[r2SCAN+rVV10] ZnF₂(110) slab, ligand transfer F* + AlCl(CH3)2 → CH3* + AlFCl(CH3), which hands CH3 to a top Zn atom (originally bonded to 5 F), 1.65 nm² cell (remark: not checked against measurements): energy of the deepest well located, relative to the separated reactants = -2.69 eV, ΔE_rxn from the most strongly bound state found to the separated products = 3.01 eV